Calculated properties

Crystal & Space group & Functional & Cell volume per atom [Å3/atom] \\
\hline
Mn3CuAu2Sn2 & Amm2 & PBE & 17.0 \\